First-principles data

Formula; System; Theory; Remark; Result
a-SiO₂ surface covered with fluorine at 4.1 atoms/nm²; reaction F* + MoOCl4 → Cl* + MoOFCl3, A = 1.45 nm² per cell; r2SCAN+rVV10; "not checked against measurements; one patch of a glass that a learned potential made; the slab has a lower form"; "reaction energy from the separated reactants to the adsorbed products 0.06 eV; reaction energy from the separated reactants to the separated products 0.44 eV; energy required to desorb the gaseous product 0.37 eV"
amorphous HfO2 with 6.7 OH per nm²; "reaction C8H11O2Si* + H2O → C8H12O3Si + H* at a full inhibitor layer of trimethoxy(phenyl)silane (bound by SiPh(OMe)3 + H* → SiC8H11O2* + CH4O; 2.5 per nm²), 1.19 nm² cell"; HSE06-D3(BJ)//r2SCAN+rVV10; "r2SCAN+rVV10 missed its lab check on layers' densities and losses; one patch of a glass that a learned potential made"; "reaction energy from the separated reactants to the adsorbed products 0.29 eV; reaction energy from the separated reactants to the separated products 1.46 eV; energy required to desorb the gaseous product 1.16 eV"
bare Cu(111); "reaction [C4H9S]* + TiBr4 → Br* + [C4H9S]TiBr3 at a full inhibitor layer of butanethiol (bound by BuSH → C4H9S* + ½ H2; 6.1 per nm²), less one molecule per cell,, 1.48 nm² cell"; r2SCAN+rVV10; not checked against measurements; reaction energy from the separated reactants to the separated products 0.98 eV
bare TiN(100); reaction TiBr4 → TiBr3* + Br*, 1.16 nm² cell; rev-vdW-DF2//r2SCAN+rVV10; not checked against measurements; reaction energy from the separated reactants to the adsorbed products -2.87 eV